* Hg3ZnSe4 [I-42m]: DFT (PBEsol) formation energy -0.32 eV/atom
* CsRbAg2S6 [C2]: DFT-LDA hole mass (harmonic mean over directions) 1.283 m_e